DFT results

Formula & Space group & Theory & Remark & Average bond length from Cd to its 12 closest atoms [Å] \\
\hline
Fe9ZnCd2 & Cmmm, orthorhombic & DFT (PBEsol) & doubtful & 2.694 \\
PdCd2Au & Fmmm, orthorhombic & r2SCAN meta-GGA & - & 2.944 \\